Calculated properties

Crystal, Space group, System, Method, Remark, Result
hexagonal YMgB₄ (yttrium magnesium boride), P6/mmm, superlattice with a 1 + 1 repeat, PBEsol, -, basal-plane ρ_e-ph at 300 K 28.14 micro-ohm cm; phonon resistivity ρ_ph parallel to c at T = 300 K 42.11 micro-ohm cm; λ 0.590; electron mean free path at 300 K 5.579 nm
orthorhombic Ni-Au-Pd compound Ni₃Au₃Pd₂, C222, -, LDA, doubtful: it includes the strain energy of another functional's geometry, enthalpy of mixing ΔH_mix from the I4/mmm end members Ni₃Pd and Au₃Pd 95.77 meV atom⁻¹
tetragonal YGaN₂ (yttrium gallium nitride), P4̄m2, -, MVS, -, directionally averaged hole effective mass (harmonic mean) 1.430 mₑ
rhombohedral SrAg₆F₈ (strontium silver fluoride), R3̄, uniaxial strain ∥ [11̄00]: +1.5%, HSE06, -, calculated smallest valence-to-conduction band gap at the same k-point 2.466 eV
trigonal Ru-Ni compound Ru₂Ni, P3̄m1, -, PET-OMat-S (machine-learned potential), -, ΔH_f 0.15 eV/atom
rhombohedral RbCd₂BO₃Cl₂, R32, -, HSE06, -, average volume per atom 26.0 Å^3/atom
orthorhombic Co-Cu-Al compound CoCu₂Al, Pmmm, -, SevenNet-l3i5 (machine-learned potential), without LO-TO splitting, highest-frequency Γ mode without LO–TO splitting 331 cm^-1
monoclinic InB₃N₄, Cm, under biaxial strain of +1% in the (001) plane, r²SCAN, -, "elastic strain energy 2.695 meV atom⁻¹; average in-plane normal stress (+ tensile, − compressive) 5.281 GPa"
tetragonal ordered Sn₂.₅Ge₀.₅C₂, I4̄, -, PBEsol, -, C13 77.94 GPa; C33 174.0 GPa; C44 91.44 GPa; Voigt-Reuss-Hill Poisson ratio ν_VRH 0.237; empirical Vickers hardness estimate 10.51 GPa; longitudinal sound velocity v_l (polycrystalline) 5.527 km/s
monoclinic Ga₂AlAsS₃, Cm, -, LDA+SOC, -, directionally averaged hole effective mass (harmonic mean) 0.528 mₑ
tetragonal Ca-Al-Nb-Ir compound CaAlNbIr₂, I4̄m2, -, vdW-DF-C09, -, ΔH_f -0.58 eV/atom
monoclinic Ca₅P₈ (calcium phosphide), C2/m, -, r²SCAN, -, mean shortest distance from P to any other atom 2.161 Å